DFT results

Crystal & Space group & Method & Largest atomic moment [μB] & Magnetisation [T] & Lead of parallel spins over the best other order [meV per magnetic atom] \\
\hline
Nb2FeCo3Sb3 & Imm2 & r²SCAN & 3.17 & 0.00 & -4 \\